We ran SOGGA on Pt₃SeTe₅ [P31m] (remark: doubtful: it relaxed to a cell whose proportions differ from the given one's by over 8%) and found that its density of electronic states g(E) within roughly 0.4 eV on either side of the Fermi level is 0.382 states/eV per atom.
When a Sc(Ir)⁰ center in Sc₃Ir₂Cu [P4/mmm] (supercell size: 24 atoms, reference: pure elements) is calculated with optB88-vdW (remark: doubtful: it includes the strain energy of another functional's geometry), the ΔE_f is 3.08 eV.